With PBEsol+DMFT, we obtain for Fe3Zn (space group Fm-3m) a calculated band gap Eg of 0.0 eV.
With HSE06, we obtain for VCr7 (space group I4/mmm) a calculated band gap Eg of 0.0 eV.
With OFR2, we obtain for LaOs2Hg2C (space group P4/mmm) (cell parameters taken from LaOs2Zn2C) a calculated band gap Eg of 0.0 eV.
Calculations on RuCo3Ni3 (space group R3m) (+2.25% biaxial (0001) strain at constant perpendicular cell length) with PBEsol yield a calculated band gap Eg of 0.0 eV.